Computed values

| crystal | space group | system | theory | remark | result |
|---|---|---|---|---|---|
| Si–N bond cleavage in Si(CH3)(NH2)2-NHSiH3 (a cluster model of SiCN) by aqueous F⁻ in the presence of NH4⁺ | - | 1 M pre-complexed etchant, +3 explicit H2O, associative route | ωB97M-V/C-PCM//B3LYP-D4 | this method missed its lab check; the change with temperature is unreliable; probably overstates the barrier, as another protonated group would leave first; ωB97M-V's Si-N barriers are far below those from measured etch rates | log10 of the reaction rate per bond in 1/s from the Eyring equation at 80 °C with the preassociated etchant complex at 1 M 1.6 |
| diamond cubic silicon | Fd-3m, cubic | indium at a substitutional site next to an interstitial chromium atom, charge 0, spin 5/2, about C3v symmetry, nucleus: Si with 4 Si at 2.35 to 2.42 Å and 1 Cr at 2.74 Å, 2.74 Å from the atom with the most spin, mean of 3 alike | DD-PBE0 on HSE06 geometries | the isotropic part lacks core polarization | isotropic hyperfine constant a(²⁹Si) 3.29 MHz; ²⁹Si dipolar hyperfine coupling T (A∥ = a_iso + 2T) -1.52 MHz |
| silanol-terminated SiO2 (α-cristobalite, (101) face) with 4.9 single ≡Si–OH sites per nm² | - | C atom (in C5H5MgO3; bonded to H, 2 C and Mg) of the adsorbed product of the step O-Mg(C5H5)* + O3 → O-Mg(C5H5O3)* (earlier: MgCp2 binds at O-H and loses Cp as CpH), adsorbed at an areal density of 0.61/nm² | r2SCAN+rVV10 | the product may have lower forms | d(C–H) 1.09 Å; C-C bond length (min) 1.47 Å; maximum bond distance r_max(C–C) 1.52 Å; d(C–Mg) 2.19 Å; perpendicular height above the outermost heavy atom of the adsorbate-free substrate 1.8 Å |
| single Sn adatom on θ-TaN(0001) where NH fills every position of the next N | - | unreacted with the surface | r2SCAN+rVV10 | this method missed its lab check; the program warned about an electronic state; the slab's magnetism may be an artefact; an idealized termination | adatom adsorption energy vs. free atom, sign chosen so that positive means bound 2.84 eV |
| diffusion of the interstitial H along the coincidence interface of C54 TiSi2(001) with Si-terminated 3C-SiC(111) | - | matched at 3:7 surface cells, rotated by 10.7°, SiC strained by 1.6% and 1%, with a the shortest axis and c the longest | r2SCAN | this method missed its lab check; an idealized interface | defect formation energy at the boundary minus that of the same defect in bulk TiSi2 -0.29 eV |
| C2H5 on acac-precovered Mo(110) (2.3 acac/nm²) | - | 1.75 nm² cell, acac: acetylacetonate | r2SCAN+rVV10//rev-vdW-DF2 | the same calculation in rev-vdW-DF2 missed its lab check on clean surfaces; the layer has a lower arrangement that the search missed | formation energy with CH4(g) and H2(g) as reference states 0.55 eV |
| wz-AlN with a cation-site Nd concentration of 4.17% | - | no applied stress, one quasirandom Al46Nd2N48 supercell, lowest-energy route found for polarity inversion of 48 f.u., path unconstrained | r2SCAN | not checked against measurements | energy barrier to polarisation reversal, ΔEb 77.3 meV per formula unit |
| TS1 for Ga–As cleavage by HF in the GaAs cluster model Ga(OH)2(H2O)-AsH2 in aqueous solution | - | 2 further explicit waters, etchant at 1 mol/L, a path on which the metal first binds the new group; at this point: Ga-F forms, Ga-O breaks and 2 H transfers | B3LYP-D4/C-PCM | - | Ga–As(leaving group) distance 2.428 Å; absolute value of the imaginary frequency 189 1/cm; forming Ga–F bond distance 2.361 Å; angle between the incoming and leaving groups at the reaction center 87 degrees |
| Mo(CO)6 adsorbed on bare AlN(10-10) | - | coverage 1.08 per nm², intact | ωB97M-V//r2SCAN+rVV10 | not checked against measurements; a bond of the surface opens | ΔE_ads (negative means binding) -3.40 eV |
| amorphous Ga-Zn oxide (Ga:Zn = 1:1) | - | O atom (bonded to 2 Ga and 1 Zn; 3.75 Å from the defect) at an O vacancy (charge +2; the missing O was bonded to 1 Ga and 2 Zn; nearest metals Zn at 2.5 Å, Zn at 2.5 Å, Ga at 2.8 Å, Ga at 3.1 Å and Ga at 3.4 Å) | r2SCAN | not checked against measurements; a learned potential made the glass; includes a lasting rearrangement of the glass; without the cell's charged background, about 0.2 eV higher per unit of positive charge; with the core hole its sign may differ | initial-state O 1s core-level binding energy shift relative to the O average in the defect-free film 0.28 eV; initial-state O 1s core-level binding energy shift relative to the same atom in the defect-free structure 0.02 eV |
| wurtzite gallium nitride | - | substitutional palladium impurity at the gallium site, charge +1, spin 1, about C3v symmetry, nucleus: Ga with 4 N at 1.94 to 1.99 Å, 5.14 Å from the atom with the most spin | DD-PBE0 on HSE06 geometries | - | e²qQ/h for ⁶⁹Ga 10.0 MHz; Voronoi spin population of the atom 0.000 electrons |
| α-quartz GeO2 | P3121 | Hf on Ge's site next to P on Ge's site, charge 0, spin 1/2, about C1 symmetry, nucleus: Ge with 4 O at 1.73 to 1.75 Å, 3.2 Å from the atom with the most spin | HSE06 | this charge is never the stable one | CQ(⁷³Ge) 12.1 MHz; EFG asymmetry parameter η 0.66; Voronoi spin population of the atom 0.015 electrons; PAW-sphere s spin population of the atom 0.009 electrons; p-projected spin magnetization within the atom's PAW sphere 0.008 electrons; d-orbital spin population in the atom's PAW sphere 0.001 electrons |